DFT results

| Compound | Symmetry | System | Functional | Remark | Result |
|---|---|---|---|---|---|
| monoclinic Ti2Pd3 | C2/m | Ag_Ti, 1 in 12 | r2SCAN+D3(BJ)-ATM | - | average DOS within approximately ±0.4 eV of the Fermi level 0.697 states/eV per atom |
| hexagonal Ti3Ta2Ge3 | P63/mcm | V_Ge^×, 32-atom cell | hybrid DFT (HSE06) | - | average DOS within approximately ±0.4 eV of the Fermi level 0.476 states/eV per atom |
| hexagonal Pd3C | P6322 | - | LAK | - | average DOS within approximately ±0.4 eV of the Fermi level 0.398 states/eV per atom |
| trigonal Rh2Pt7 | P-31m | V_Rh^×, 27-atom cell | DFT-PBEsol | - | average DOS within approximately ±0.4 eV of the Fermi level 1.507 states/eV per atom |
| cubic ZrIrPdAl | F-43m | Ti_Zr, 1 in 8 | mBEEF | - | average DOS within approximately ±0.4 eV of the Fermi level 0.536 states/eV per atom |
| TaMoSiC3 | P3m1 | Ge substituting for C (next to 3 Mo and 1 Ta), 1 in 12 | HSE12s | doubtful: the average over energy may be far from the value at the Fermi level itself, and can even change the other way | average DOS within approximately ±0.4 eV of the Fermi level 0.242 states/eV per atom |
| orthorhombic EuHgSnS4 | Ama2 | - | rMS-RPBEl | - | average DOS within approximately ±0.4 eV of the Fermi level 1.278 states/eV per atom; spin polarization ratio near the Fermi energy 88.86 %; highest spin magnetic moment among all atomic sites 6.568 μ_B |
| hexagonal Hf4C2SiGe | P-6m2 | V_Hf^× (site 2 of 2), 32-atom cell | r2SCAN+rVV10 | - | average DOS within approximately ±0.4 eV of the Fermi level 0.287 states/eV per atom |
| TiRu2NiAl2 | P4mm | - | LAK | - | average DOS within approximately ±0.4 eV of the Fermi level 0.345 states/eV per atom |
| hexagonal ScTi3In3 | P63/m | - | DFT (r2SCAN) | - | average DOS within approximately ±0.4 eV of the Fermi level 0.931 states/eV per atom |
| orthorhombic Pd2Al | Pnma | - | DFT-PBEsol | - | average DOS within approximately ±0.4 eV of the Fermi level 0.356 states/eV per atom |
| orthorhombic Ni7AgB4 | Amm2 | far pair | r2SCAN+SOC | - | average DOS within approximately ±0.4 eV of the Fermi level 0.538 states/eV per atom |